- a-InGaZnO4 (low density, 5.24 g/cc), H atom (neighbours Zn at 1.73 Å (which has 3 O), Zn at 1.78 Å (3 O); nearest O at 2.88 and 2.93 Å) at interstitial H (charge -1; as H on metal; nearest metals Zn at 1.7 Å, Zn at 1.8 Å, Zn at 3.5 Å, Ga at 3.6 Å and In at 3.7 Å): HSE06 on r2SCAN geometries (remark: such values missed their lab check, which had only other elements; a learned potential made the glass; usually not the lowest form at this charge; includes a lasting rearrangement of the glass) quadrupole coupling C_Q of ²H 0.066 MHz, field-gradient asymmetry η 0.08